{"formula": "W", "sg": "Im-3m", "case": "dilute Cu solute", "xc": "r2SCAN", "solution energy of Cu [eV]": 1.58, "Cu dissolution enthalpy under solute-saturated conditions [eV]": 1.58, "Cu solute misfit volume ΔV [Å^3]": -3.0, "heat of solution at saturation minus that from the element [eV]": 0.00}